According to PBEsol, the band of the symmetric C-H stretch of CH3 bonded to O (one mode per cell) at the reacting site before the step OMe* + H* → MeOH (earlier: MeOH dissociates at a bond to H) on pristine Rh(111) (1.0 nm² cell) has a mean length of the stretching bonds of 1.104 Å.